First-principles data

Compound & Space group & System & Functional & Remark & Result \\
\hline
FeSi-type CoSi & - & titanium at the cobalt position, 1 in 16 & optB86b-vdW & doubtful: the moment doesn't fit the electron count, so bands are partly filled on this k-mesh & calculated gap between filled and empty levels 0.000 eV \\
AgGaTe2 & I-42d & Ni substituting for Ag, 1 in 8 & PBEsol & - & calculated gap between filled and empty levels 0.000 eV \\
alpha-HgS & - & vanadium at the mercury position, 1 in 12 & HSE06 & - & calculated gap between filled and empty levels 1.503 eV; net spin moment of the cell 3 μB; largest spin moment on one atom 2.594 μB \\
monoclinic Sn$_3$Ge$_4$Si$_5$ & Pm, no. 6 & neutral silicon-site vacancy (site 5 of 5), 24-atom cell & TPSS & - & calculated gap between filled and empty levels 0.000 eV \\
SnPt2SSe5 & P3m1 & neutral Se vacancy (site 2 of 5), 36-atom cell & HSE06+D3(BJ) & - & calculated gap between filled and empty levels 0.194 eV \\
trigonal Pb$_3$Hf$_2$SnO$_9$ & P3m1, no. 156 & gold at the lead position (site 3 of 3), 1 in 9 & HSE12s & - & calculated gap between filled and empty levels 2.372 eV; net spin moment of the cell 1 μB; largest spin moment on one atom 0.442 μB \\
MgPb2SnTe4 & P2/m & Sb substituting for Pb (site 1 of 2), 1 in 8 & r2SCAN & - & calculated gap between filled and empty levels 0.000 eV \\
tetragonal YGa$_6$AlN$_8$ & P$\bar{4}$2m, no. 111 & neutral interstitial aluminum, 32-atom cell & optPBE-vdW & - & calculated gap between filled and empty levels 0.063 eV \\
tetragonal AgCuZnSnTe$_4$ & I$\bar{4}$, no. 82 & bismuth at the tin position, 1 in 4 & r2SCAN+D3(BJ) & - & calculated gap between filled and empty levels 0.000 eV \\
In6PAs3Sb2 & P-4m2 & - & r2SCAN & - & calculated gap between filled and empty levels 0.000 eV \\
orthorhombic HfPtSi & Pnma, no. 62 & - & HSEsol & - & calculated gap between filled and empty levels 0.000 eV \\
chalcopyrite AgAlS$_2$ & - & titanium at the silver position, 1 in 10 & r2SCAN & doubtful: the run may have ended in a false, metastable or unconverged electronic or spin state & calculated gap between filled and empty levels 0.000 eV \\
trigonal ZrPtS$_3$Se & P3m1, no. 156 & chlorine at the sulfur position (site 3 of 3), 1 in 12 & r2SCANh & - & calculated gap between filled and empty levels 0.000 eV \\
monoclinic Pd$_2$Te$_3$Se & P2$_1$, no. 4 & neutral palladium-site vacancy (next to 1 Se and 5 Te), 24-atom cell & HSE06 & - & calculated gap between filled and empty levels 0.000 eV \\
orthorhombic Ca$_3$SiO & Imma, no. 74 & hydrogen at the oxygen position, 1 in 6 & LDA & - & calculated gap between filled and empty levels 0.000 eV \\
hexagonal perovskite BaNiO3 & - & rhodium at the nickel position, 1-in-6 replacement & HSE06 & - & calculated gap between filled and empty levels 1.925 eV; net spin moment of the cell 1 μB; largest spin moment on one atom 0.648 μB \\